First-principles data

DFT (r2SCAN) run on Hf2InAl in P4/mmm finished: resistivity times mean free path along worst axis = 33.9 ×10⁻¹⁶ Ω m²
DFT (r2SCAN) run on In2Ag9Ca3 in Immm finished: resistivity times mean free path along worst axis = 25.2 ×10⁻¹⁶ Ω m²
DFT (r2SCAN) run on Au2Pt4Si7 in C2/m finished: resistivity times mean free path along worst axis = 126 ×10⁻¹⁶ Ω m²
DFT (r2SCAN) run on CuPd2Ca2 in C2/c finished: resistivity times mean free path along worst axis = 25.0 ×10⁻¹⁶ Ω m²
DFT (r2SCAN) run on VTi3Se6 in R-3 finished: resistivity times mean free path along worst axis = 158 ×10⁻¹⁶ Ω m², spin polarisation of current = -90 %
DFT (r2SCAN) run on CuBa2O2Se in P4/mmm finished: resistivity times mean free path along worst axis = 447 ×10⁻¹⁶ Ω m²
DFT (r2SCAN) run on Zr8Y in I4/mmm finished: resistivity times mean free path along worst axis = 10.1 ×10⁻¹⁶ Ω m²
DFT (r2SCAN) run on ZnFe4C in C2/c finished: resistivity times mean free path along worst axis = 17.2 ×10⁻¹⁶ Ω m², spin polarisation of current = 40 %
DFT (r2SCAN) run on Nb3CrGa2C2 in P3m1 finished: resistivity times mean free path along worst axis = 64.4 ×10⁻¹⁶ Ω m², spin polarisation of current = 3 %
DFT (r2SCAN) run on Au6AgCa2 in P-3m1 finished: resistivity times mean free path along worst axis = 19.3 ×10⁻¹⁶ Ω m²
DFT (r2SCAN) run on InAu6Pd in P-6m2 finished: resistivity times mean free path along worst axis = 11.7 ×10⁻¹⁶ Ω m²
DFT (r2SCAN) run on Sr3PdSn3 in C2/m finished: resistivity times mean free path along worst axis = 59.1 ×10⁻¹⁶ Ω m²
DFT (r2SCAN) run on ZnNi4Ti3 in R-3m finished: resistivity times mean free path along worst axis = 14.9 ×10⁻¹⁶ Ω m²
DFT (r2SCAN) run on LaMg9Ag3 in C2/m finished: resistivity times mean free path along worst axis = 19.6 ×10⁻¹⁶ Ω m²
DFT (r2SCAN) run on Sr5Pt2In in I4/mcm finished: resistivity times mean free path along worst axis = 62.8 ×10⁻¹⁶ Ω m²
DFT (r2SCAN) run on InAu2Ba in R-3m finished: resistivity times mean free path along worst axis = 44.8 ×10⁻¹⁶ Ω m²